First-principles data

compound, symmetry, theory, result, experiment
PtNb2S5, #12, r²SCAN, plasma frequency 0.52 eV; rms Fermi velocity 1.30 ×10⁵ m/s; resistivity times mean free path 287 ×10⁻¹⁶ Ω m²; lowest plasma frequency 0.33 eV; highest plasma frequency 0.66 eV; resistivity times mean free path along best axis 230 ×10⁻¹⁶ Ω m², -
Ti4Fe, I4/m, r²SCAN, bulk modulus 115 GPa, -
Ca3Pd2Pt, P4/mmm, r²SCAN, interband ε2 (3 eV) 5.2; interband ε2 (5 eV) 3.5, -
K2Se, #62, r2SCAN+rVV10, energy above hull 0.0 meV/atom; cohesive energy 2.80 eV/atom; density 2.62 g/cm³, "K2Se (Fm-3m): cohesive energy = 175 kcal/mol (298 K); K2Se (cubic, Fm-3m): density = 2.29 g/cm³ (298 K)"
RhYSi, #62, r²SCAN, unscreened plasma energy of free electrons 2.98 eV; least unscreened plasma energy over polarisations 2.48 eV; lowest plasmon 16.37 eV; sunlight absorbed by an opaque piece 51 %; daylight through a 10 nm film 28 %; width of hyperbolic range 0.00 eV, -
Zn2Rh5Hf, #139, r²SCAN, volume 14.2 Å³/atom, -
zincblende GaP, #216, r²SCAN, mean electron effective mass 0.34 m_e, "electron mass = 0.25 m_e (n-type, cyclotron mass, B along [100], pulsed-field cyclotron resonance)"
W3Ta, #8, r²SCAN, resistivity times mean free path along worst axis 12.8 ×10⁻¹⁶ Ω m², -
GaPdRhHf, #119, r²SCAN, resistivity times mean free path along worst axis 83.7 ×10⁻¹⁶ Ω m², -
Cs2SrCd2S4, C2/m, r2SCAN+rVV10, mean Bader charge (Cs) 0.80 e; mean Bader charge (Sr) 1.52 e; mean Bader charge (Cd) 0.82 e; mean Bader charge (S) -1.19 e, -
PdCo2Cs2Se4, #69, r2SCAN+rVV10, mean Bader charge (Cs) 0.78 e; mean Bader charge (Co) 0.51 e; mean Bader charge (Pd) 0.02 e; mean Bader charge (Se) -0.65 e, -
NpIn3Cl7, #8, r2SCAN+U, site moments (Np) 2.91 μB, -
RhCuKF6, #74, r²SCAN, distance to the next valence band of its spin 0.23 eV, -
BiNaP2S6, #1, r²SCAN, volume 22.8 Å³/atom, -
PdSi64, #215, r²SCAN, field gradient Vzz (Pd) 0.00 ×10²¹ V/m², -
ekanite (ThCa2Si8O20), -, r2SCAN + SOC, r2SCAN gap with the coupling 5.61 eV, -